Compound  Symmetry  Case  Functional  Remark  Result
reaction Ru(C2H5)Cp(CO)2* → Ru(C2H5)(CO)2* + (Cp)* on Ru(0001) precovered with 3.1 C2H5 per nm²  -  1.59 nm² cell  RPBE//rev-vdW-DF2  the barrier may be too high, as the path starts above the reactants' lowest state; the path may rise further; any barrier to entering the layer is left out; only an estimate, as no saddle converged  apparent activation energy relative to the gas-phase reactant 1.15 eV
wurtzite aluminium nitride  #186  Ge–vacancy defect pair (Ge_Al–V_Al), charge -1, spin 1/2, about Cs symmetry, nucleus: Al with 4 N at 1.89 to 1.91 Å, 2.79 Å from the atom with the most spin  r²SCAN on HSE06 geometries  -  ²⁷Al quadrupolar coupling constant 2.63 MHz; local spin population from Voronoi analysis -0.002 electrons
extra Sn atom in amorphous SiO2 with one OH group per six Si  -  Fermi level at mid-gap  PBEsol on r²SCAN geometries  not checked against measurements; the glass is a bond-switching model; no lower charge was tried  thermodynamically stable charge state 0.00 e
clean InP(110)  -  reaction Zn(C2H5)2(g) → ZnC2H5* + C2H5* (dissociative adsorption; ZnC2H5 goes to the P atom and C2H5 to the In atom) at two top atoms that face each other across a trough (bare In and bare P), 1.47 nm² cell  HSE06-D3(BJ)//r²SCAN+rVV10  r2SCAN+rVV10 missed its lab check on barriers  transition-state energy above the adsorbed reactants 0.24 eV; energy of the transition state with respect to the infinitely separated reactants -1.03 eV; activation energy of the backward reaction 0.21 eV; largest energy rise from any state to any later state along the reaction coordinate 0.24 eV